1. the reaction NH2NH* → NHNH* + H* on N-terminated ε-TaN(10-11): harmonic transition-state theory on r2SCAN+rVV10//rev-vdW-DF2 (remark: the same calculation in rev-vdW-DF2 missed its lab check on barriers) log10 of the forward rate constant in s⁻¹ at 200 °C 8.8, log10 of the forward rate constant in s⁻¹ at 300 °C 9.5, log10 of the forward rate constant in s⁻¹ at 400 °C 10.1, base-10 logarithm of the per-site reverse rate constant in s⁻¹ at 300 °C and unit coverages -6.5
2. Al–F bond cleavage (Al(N(CH<sub>3</sub>)<sub>2</sub>)3F* → Al(N(CH<sub>3</sub>)<sub>2</sub>)3* + F*) on the Al termination of γ-TiAl(110): harmonic transition-state theory on r2SCAN+rVV10//rev-vdW-DF2 (remark: the same calculation in rev-vdW-DF2 missed its lab check on barriers; the slab's lower magnetic state isn't used) log10 of the forward rate constant in s⁻¹ at 200 °C 6.9, log10 of the forward rate constant in s⁻¹ at 300 °C 8.1, log10 of the forward rate constant in s⁻¹ at 400 °C 9.0, base-10 logarithm of the per-site reverse rate constant in s⁻¹ at 300 °C and unit coverages 8.8
3. decomposition of adsorbed CH<sub>2</sub>C(C)O to adsorbed CH<sub>2</sub> and adsorbed CCO on the Ru(0001) surface: harmonic transition-state theory on RPBE//rev-vdW-DF2 log10 of the forward rate constant in s⁻¹ at 200 °C 10.3, log10 of the forward rate constant in s⁻¹ at 300 °C 10.9, log10 of the forward rate constant in s⁻¹ at 400 °C 11.3, base-10 logarithm of the per-site reverse rate constant in s⁻¹ at 300 °C and unit coverages 4.3
4. the reaction Ir(EtCp)(cod)* → Ir(cyclo[C(CHCH3)CHCHCHCH])(cod)* + H* on Ir(111) precovered with 5.0 O per nm², 1.61 nm² cell, cod: 1,5-cyclooctadiene: harmonic transition-state theory on rev-vdW-DF2 (remark: this method missed its lab check on clean surfaces' barriers; may be too fast, as any rise to the separated fragments isn't counted) log10 of the forward rate constant in s⁻¹ at 200 °C 4.5, log10 of the forward rate constant in s⁻¹ at 300 °C 5.9, log10 of the forward rate constant in s⁻¹ at 400 °C 7.0
5. the reaction SiI2(CH3)2* → SiI(CH3)2* + I* on Mo(110): harmonic transition-state theory on optB88-vdW//rev-vdW-DF2 (remark: the same calculation in rev-vdW-DF2 missed its lab check on barriers; it probably has a faster way to split; further bonds break past the saddle) log10 of the forward rate constant in s⁻¹ at 200 °C 12.3, log10 of the forward rate constant in s⁻¹ at 300 °C 12.3, log10 of the forward rate constant in s⁻¹ at 400 °C 12.4, base-10 logarithm of the per-site reverse rate constant in s⁻¹ at 300 °C and unit coverages 7.6, log10 of the reactive sticking coefficient at 300 °C 0.0
6. reaction Ti(N(CH3)2)(NH2)(Cp)* → Ti(HN(CH3)2)Cp(NH)* on N/Ti-terminated TiN(100): harmonic transition-state theory on RPBE//rev-vdW-DF2 (remark: further bonds break past the saddle) log10 of the forward rate constant in s⁻¹ at 200 °C -3.2, log10 of the forward rate constant in s⁻¹ at 300 °C -0.3, log10 of the forward rate constant in s⁻¹ at 400 °C 1.8, log10 k<sub>r</sub> (s⁻¹) for the reverse reaction at 300 °C 6.9
7. dissociation of adsorbed Mo(NH<sub>2</sub>)I into adsorbed Mo(NH<sub>2</sub>) and I on Mo/N-terminated β-Mo<sub>2</sub>N(001): harmonic transition-state theory on optB88-vdW//rev-vdW-DF2 (remark: the same calculation in rev-vdW-DF2 missed its lab check on barriers; the program warned about an electronic state) log10 of the forward rate constant in s⁻¹ at 200 °C 9.2, log10 of the forward rate constant in s⁻¹ at 300 °C 9.8, log10 of the forward rate constant in s⁻¹ at 400 °C 10.2
8. step in which adsorbed CH<sub>2</sub>CH and adsorbed O react to give adsorbed C<sub>2</sub>H<sub>2</sub> and adsorbed OH on W(110): harmonic transition-state theory on r2SCAN+rVV10//rev-vdW-DF2 (remark: the same calculation in rev-vdW-DF2 missed its lab check on barriers; a lower path, on which other bonds change too, may exist) common logarithm of the rate constant of the forward reaction in s⁻¹ per site, at 200 °C and unit coverages -1.7, common logarithm of the rate constant of the forward reaction in s⁻¹ per site, at 300 °C and unit coverages 0.9, common logarithm of the rate constant of the forward reaction in s⁻¹ per site, at 400 °C and unit coverages 2.7, base-10 logarithm of the per-site reverse rate constant in s⁻¹ at 300 °C and unit coverages 0.1
9. reaction CuI* → Cu* + I* on Al-terminated θ-CuAl2(001) precovered with 10.9 Al per nm², cell cross-section 1.46 nm^2: harmonic transition-state theory on optB88-vdW//rev-vdW-DF2 (remark: the same calculation in rev-vdW-DF2 missed its lab check on clean surfaces' barriers; an adsorbed state may be short-lived; it may split as it lands; the saddle has no imaginary mode on a rigid slab) log10 of the forward rate constant in s⁻¹ at 200 °C 10.2, log10 of the forward rate constant in s⁻¹ at 300 °C 10.6, log10 of the forward rate constant in s⁻¹ at 400 °C 10.8
10. dissociation of adsorbed BN into adsorbed B and N on Co/Si-terminated CoSi(100): harmonic transition-state theory on optB88-vdW//rev-vdW-DF2 (remark: the same calculation in rev-vdW-DF2 missed its lab check on barriers; the saddle has no imaginary mode on a rigid slab) log10 of the forward rate constant in s⁻¹ at 200 °C -6.0, log10 of the forward rate constant in s⁻¹ at 300 °C -2.8, log10 of the forward rate constant in s⁻¹ at 400 °C -0.5, base-10 logarithm of the per-site reverse rate constant in s⁻¹ at 300 °C and unit coverages 9.2
11. the reaction Al(hfac)* → Al* + hfac* on Rh(211), hfac: hexafluoroacetylacetonate: harmonic transition-state theory on RPBE//rev-vdW-DF2 (remark: a much lower path may exist) log10 of the forward rate constant in s⁻¹ at 200 °C -3.3, log10 of the forward rate constant in s⁻¹ at 300 °C -0.3, log10 of the forward rate constant in s⁻¹ at 400 °C 1.9, base-10 logarithm of the per-site reverse rate constant in s⁻¹ at 300 °C and unit coverages 12.8
12. the reaction SiH4* → SiH3* + H* on Si-terminated PtSi(011) (axes b < a < c): harmonic transition-state theory on r2SCAN+rVV10//rev-vdW-DF2 (remark: the same calculation in rev-vdW-DF2 missed its lab check on barriers) log10 of the forward rate constant in s⁻¹ at 200 °C 8.7, log10 of the forward rate constant in s⁻¹ at 300 °C 9.2, log10 of the forward rate constant in s⁻¹ at 400 °C 9.5, base-10 logarithm of the per-site reverse rate constant in s⁻¹ at 300 °C and unit coverages -3.6, log10 of the reactive sticking coefficient at 300 °C -2.6